* amorphous 5:1:6 indium-gallium-zinc oxide, O atom (bonded to 4 Zn at 1.91 to 2.11 Å), sample 4, generated by quenching, no defect introduced: r²SCAN (remark: such values missed their lab check; a learned potential made the glass) electric quadrupole coupling constant C_Q of the O-17 nucleus -1.99 MHz, quadrupolar asymmetry parameter ηQ 0.52
* gas-phase reaction Si(nPr)4 → SiH(nPr)3 + propene: PBE0-D3(BJ) (remark: not checked against measurements) reaction enthalpy change, ΔH_rxn (298 K) 128.7 kJ mol⁻¹, ΔS_rxn at 298 K and 1 bar 187 J/(mol K)
* Si2N2O (Cmc21), substitutional Ni impurity at the Si site (NiSi), lowest formation energy configuration for each q: r²SCAN (remark: the spin is unsure; the supercell may bias an open shell's anisotropy; not checked against measurements) P_min (q = 0), lowest principal value of the elastic dipole tensor Pij (P > 0 for expansion) 3.2 eV, middle principal value of the elastic dipole tensor Pij at q = 0 (positive = expands the crystal) 5.7 eV, maximum eigenvalue of the elastic dipole tensor Pij for q = 0 (positive = expansive) 7.7 eV
* cleavage of hydrogen from surface-bound SiH3N(CH3)2, with SiH2N(CH3)2 and H both staying adsorbed, on tetragonal MoSi2(112) terminated by silicon: rev-vdW-DF2 (remark: not checked against measurements) surface reaction energy ΔE, each adsorbate in its own cell -0.98 eV
* mono-F-terminated Si(100)-(2×1) (one F bonded to each dimer atom), etch step F2(g) → F (on a further Si) + F (on its neighbour Ge and a further Si), with the surface's Ge-Si parted (the first reaction of F2 near the Si-Ge back bond of (*Ge)(*Si)SiF2; once the site has reacted with 1 F2; Ge in place of one of the site's Si neighbours), cell area 1.18 nm²: r²SCAN+rVV10 ZPE correction to the adsorption energy before reaction 0.02 eV, ΔZPE of reaction (separated reactants → product) 0.05 eV
* α-cristobalite SiO2(101) with 4.9 single silanols per nm², band of the Si-O stretch of OH bonded to Si (mixed with the bend of OH bonded to Si; motion of the slab's own bonds; 4 modes per cell) at the reacting site before the step O-H* + HfCp(NMe2)3 → O-Hf(C5H5)(NMe2)2* + HNMe2, 1.6 nm² cell: GGA-PBEsol (remark: not checked against measurements; rough, from few k-points) infrared intensity per cell, sum of the two in-plane polarizations 650 km/mol
* thermal ALD of Al3Sc on Al/Sc-terminated Al3Sc(111) from ScCp3, then Al(N(CH3)2)3, then H2, doses: 10 Pa for 2 s then 100 Pa for 10 s then 100 Pa for 10 s, with 5 s purges: a mean-field microkinetic model on rev-vdW-DF2 (worse than guessing on published processes) (remark: this model missed its lab check; the precursor already loosens a ligand as it lands; the model has no sink for the precursor's carbon, so any that stays limits growth; saturation is unsure, as dense layers rebuild the surface; no growth of Al3Sc, with solid ScN favoured; that may be false, as this functional puts deposition too far uphill) net number of Al atoms deposited per unit area per cycle at 100 °C 0.00 atoms/nm², net number of Sc atoms deposited per unit area per cycle at 100 °C 0.00 atoms/nm², net number of Al atoms deposited per unit area per cycle at 400 °C 0.27 atoms/nm², net number of Sc atoms deposited per unit area per cycle at 400 °C 0.14 atoms/nm²
* OH⁻-mediated Zr–O bond scission in the ZrO2 model cluster ZrF3-OZr(OH)3 in water, with 3 extra water molecules treated explicitly, 1 mol L⁻¹ etchant, via hydrolysis: ωB97M-V/SMD//B3LYP-D4 (remark: this method missed its lab check; the metal has fewer neighbors than in many solids, so may react far more easily than its film; the metal may hold too few waters; ωB97M-V's barriers on metals are below measured ones; forms with a further bridge, which can be much lower, were left out) Δ‡G at 25 °C (greatest increase from the reactants or any preceding local minimum) 62.4 kJ mol⁻¹, log10 of the Eyring rate constant per bond (s⁻¹) at 25 °C and 1 M etchant 1.9
* rocksalt GaN co-doped with 4.17% Zn on the cation sublattice and 4.17% O on the anion sublattice, σ = 0, single SQS configuration, Ga46Zn2N46O2: r²SCAN+rVV10 effective number of nearest neighbors of Ga 6.0, mean bond distance of Ga to its bonded neighbours 2.103 Å, effective number of nearest neighbors of Zn 6.0, mean bond distance of Zn to its bonded neighbours 2.169 Å, effective number of nearest neighbors of N 6.0, mean bond distance of N to its bonded neighbours 2.103 Å
* amorphous InGaZnO4 (cooled at 270 K/ps), O atom (bonded to 3 In and 1 Ga; 2.55 Å from the defect) at interstitial H (charge -1; as a hydroxyl; nearest metals Zn at 2.3 Å, In at 2.5 Å, In at 2.6 Å, In at 2.7 Å and In at 2.9 Å): r²SCAN (remark: such values missed their lab check; a learned potential made the glass; metals trap two of the electrons, and in HSE06 such forms are almost never as stable as charge +1) electric quadrupole coupling constant C_Q of the O-17 nucleus 3.71 MHz, quadrupolar asymmetry parameter ηQ 0.89
* the reaction cyclo[C(CHC)CHCHCHCH]* → cyclo[C(CHC)CCHCHCH]* + H* on Ir(111): harmonic transition-state theory on RPBE//rev-vdW-DF2 200 °C forward rate constant, log10(k/s⁻¹) 1.9, 300 °C forward rate constant, log10(k/s⁻¹) 3.9, 400 °C forward rate constant, log10(k/s⁻¹) 5.3, log10 of the site-normalized backward rate constant in s⁻¹ at unit coverages, 300 °C 7.8
* Al (Fm-3m), substitutional Ru dopant (RuAl): RPBE + defect scattering theory dilute-limit defect resistivity per at.% 5.55 μΩ cm per at.%
* Sn4Pd (Ccce), geometry optimized at the r²SCAN level, axis convention c < a < b: GGA-PBEsol Fermi velocity averaged over the Fermi surface 8.00 ×10⁵ m/s
* P21/c monoclinic phase of ZrO2 with Lu dopants at 6.25% of cation sites and charge-neutralizing O vacancies at 1.56% of sites, -2% biaxial strain relative to the polar phase's (001) plane, lowest-energy orientation for this phase, one Zr30Lu2O63 SQS cell: LDA (remark: not checked against measurements) smallest of the three pseudocubic lattice parameters 4.926 Å, intermediate pseudocubic lattice parameter 5.111 Å, largest of the three pseudocubic cell lengths 5.335 Å
* reaction [SbF4(OH)2]⁻ + HF ⇌ [SbF5(OH)]⁻ + H2O in aqueous solution: r²SCAN-D4/SMD//B3LYP-D4 with no outer waters (remark: not checked against measurements, and ωB97M-V/SMD's mean absolute error on binding constants is 8.1 log units) common logarithm of the reaction equilibrium constant at 25 °C 5.2
* H12Si108 model of a-Si:H with 10% H, one N2 molecule, most favorable site in one cell, center to nearest glass atom 2.35 Å before insertion, shortest contact after insertion 2.35 Å for N–H: rev-vdW-DF2 on r²SCAN+rVV10 geometries (remark: not checked against measurements; a learned potential made the glass; for the intact gas, which may also react with the glass) incorporation energy relative to the isolated gas species (negative if bound) 0.07 eV